Simulation summary

DFT (PBEsol) run on La4Ir3Cu [Pmm2], neutral La-on-Ir antisite (site 1 of 3), 32-atom cell, from the pure elements finished: E_form = 1.14 eV
r2SCAN+D4 run on Al2Ga3P2As3 [Cm], neutral P vacancy defect (site 2 of 2), relative to the pure elements, supercell of 30 atoms finished: E_form = 4.04 eV
DFT (r2SCAN) run on Cu3Na2RbP2 [R-3m], neutral P vacancy defect, relative to the pure elements, supercell of 32 atoms finished: E_form = 3.36 eV
SevenNet-l3i5 (machine-learned potential) run on Al3RhLa3Ge2 [P31m], neutral Ge vacancy defect, relative to the pure elements, supercell of 27 atoms finished: E_form = 1.58 eV
DFT (r2SCAN) run on Al2Cu3Ti [P63/mmc], neutral Al on the Cu site (11-fold site), relative to the pure elements, supercell of 48 atoms finished: E_form = 0.35 eV
LAK run on Pb4Mg2S5Se [Pmm2], neutral Pb on the Mg site (next to 4 S and 2 Se), relative to the pure elements, supercell of 24 atoms (remark: doubtful: it includes the strain energy of another functional's geometry) finished: E_form = 2.02 eV
r2SCAN+SOC run on Cu3BaS3 [R-3], neutral native Ba interstitial, relative to the pure elements, supercell of 28 atoms (remark: doubtful: it includes the strain energy of another functional's geometry) finished: E_form = -3.40 eV
DFT (r2SCAN) run on Ga6As5Sb [Pm], neutral As vacancy defect (site 2 of 5), relative to the pure elements, supercell of 48 atoms finished: E_form = 3.58 eV
PET-OMAD-S (machine-learned potential) run on Cd3Mg3S2Te4 [P1], neutral Mg vacancy defect (site 3 of 3), relative to the pure elements, supercell of 36 atoms finished: E_form = 3.52 eV
hybrid DFT (HSE06) run on Pd4Ge [Cmmm], neutral interstitial H atom, 30-site supercell, μ_Ge at the Ge-rich limit (remark: doubtful: it includes the strain energy of another functional's geometry) finished: E_form = -0.15 eV
rev-vdW-DF2 run on Mo2W2Se3Te5 [P3m1], neutral Se vacancy defect (site 3 of 3), relative to the pure elements, supercell of 36 atoms finished: E_form = 3.47 eV
PET-OMAD-S (machine-learned potential) run on MgZr3Ti2 [P4/mmm], neutral Mg vacancy, 24-atom cell, from the pure elements finished: E_form = 1.47 eV
DFT (r2SCAN) run on TaRuCoGa [F-43m], neutral Ta-on-Ga antisite, 32-atom cell, from the pure elements finished: E_form = 0.61 eV
PET-OMat-S (machine-learned potential) run on SnCu4Ba2Ge3 [P-4m2], neutral Ba vacancy defect, relative to the pure elements, supercell of 30 atoms finished: E_form = 3.20 eV
DFT-LDA run on Bi4Sb2SeTe8, neutral Se-on-Sb antisite in a sheet, 30-atom cell, from the pure elements (remark: doubtful: it includes the strain energy of another functional's geometry) finished: E_form = 1.34 eV
r2SCAN+SOC run on Sn3IrCa [I4mm], neutral native Sn interstitial, relative to the pure elements, supercell of 25 atoms (remark: doubtful: it includes the strain energy of another functional's geometry) finished: E_form = 1.12 eV
DFT (PBEsol) run on Ti4Si2CN [P-3m1], neutral N-on-C antisite, 32-atom cell, from the pure elements finished: E_form = -2.11 eV
DFT (PBEsol) run on Ga2Cd3GeO8 [Cm], neutral O vacancy defect (site 5 of 8), relative to the pure elements, supercell of 28 atoms finished: E_form = 2.82 eV
DFT (r2SCAN) run on In6PAs2Sb3 [Cm], neutral In vacancy (site 4 of 6), 24-atom cell, from the pure elements (remark: doubtful) finished: E_form = 3.35 eV
DFT (PBEsol) run on In2PdRh [P4/mmm], neutral Pd on the Rh site, relative to the pure elements, supercell of 32 atoms finished: E_form = -0.10 eV
hybrid DFT (HSE06) run on VKS2O8 [C2/m], neutral native vanadium interstitial, relative to the pure elements, supercell of 36 atoms (remark: doubtful: it includes the strain energy of another functional's geometry) finished: E_form = 0.08 eV
DFT (PBEsol) run on SnPb6Se4Te3 [Cm], neutral Se vacancy defect (site 2 of 4), relative to the pure elements, supercell of 42 atoms finished: E_form = 2.21 eV
hybrid DFT (HSE06) run on ZnRu6Si5 [C2/m], neutral Zn on the Ru site (next to 6 Ru, 6 Si and 2 Zn), relative to the pure elements, supercell of 24 atoms (remark: doubtful: it includes the strain energy of another functional's geometry) finished: E_form = 2.67 eV
DFT (r2SCAN) run on InSn2AgTe4 [P2/m], neutral Sn on the Te site (next to 1 Ag, 2 In and 3 Sn), relative to the pure elements, supercell of 32 atoms finished: E_form = 0.99 eV